First-principles data

MgAg (100) [Pm-3m] deposited on Cu3TaTe4 (100) [P-43m] was studied in r2SCAN+rVV10, where its shortest distance across equals 2.66 Å and its interface dipole equals 0.59 eV. the interface between YPd3 and c-BN (001) was studied in r²SCAN, where its interface energy equals 3.60 J/m². Al (111) [Fm-3m] deposited on V2O5 (001) [P2_1/m] was studied in r2SCAN+rVV10, where its shortest distance across equals 1.76 Å and its interface dipole equals -3.13 eV. Within r2SCAN+rVV10 with HSE06 band edges, the Cs2S (100) [Pnma]/TiO2 (112) [I4_1/amd] heterojunction is found to have a valence offset (film less substrate) of 3.02 eV and a conduction offset (film less substrate) of 2.65 eV.